Simulation summary

crystal; symmetry; system; theory; remark; result
Si3N4/Al0.25Ga0.75N stack with interfaces on the polar Al0.25Ga0.75N faces; -; "N atom (bonded to 2 Si at 1.70 to 1.73 Å and 1 Ga at 1.86 Å; 2.9 Å from the defect's centre; 1.1 Å into the amorphous Si3N4 from the interface at the metal face (0001) of Al0.25Ga0.75N) at an N dangling bond (backed by two Si and one Al) with Se in place of the N (charge 0; 1.4 Å into the amorphous Si3N4 from the interface at the metal face (0001) of Al0.25Ga0.75N) in a stack"; r2SCAN ΔSCF on HSE06 geometries; "atoms' shifts narrowly missed their lab check; one small model of the interface"; N 1s chemical shift relative to the same atom in the absence of the defect -0.15 eV
the aqueous cleavage of the Ge-N bond of GeF3-NHGe(OH)3 (a cluster model of the oxidised surface of a nitride of Ge) by H2O2 (keeping its O-O bond); -; 3 further explicit waters, etchant at 1 mol/L, associative path; r2SCAN-D4/SMD//B3LYP-D4; "this method missed its lab check; no saddle was found, so a constrained structure stands in for it"; ΔG‡ of the Ge-N bond-breaking transition state TS6 with respect to the separated reactants at 25 °C -17.5 kJ mol⁻¹
AlTi; #123; L1_0, loaded in hydrostatic tension, σ11 = σ22 = σ33; r2SCAN meta-GGA; run without spin, though a magnetic state lies lower at the highest stress; "energy change ΔE from the unstrained state at 0.8% average linear strain 3.5 meV per atom; energy change ΔE from the unstrained state at 2% average linear strain 20.8 meV per atom; energy change ΔE from the unstrained state at 4% average linear strain 78.4 meV per atom; energy change ΔE from the unstrained state at 6% average linear strain 166.6 meV per atom; energy change ΔE from the unstrained state at 8% average linear strain 279.9 meV per atom; energy change ΔE from the unstrained state at 10% average linear strain 413.6 meV per atom"
C diffusion along the Σ3(111)[1-10] symmetric tilt GB in bcc W; -; -; RPBE; the same calculation in r2SCAN missed its lab check; "interstitial C Em ∥ [1-10] 2.39 eV; interstitial C Em ∥ [11-2] 2.39 eV"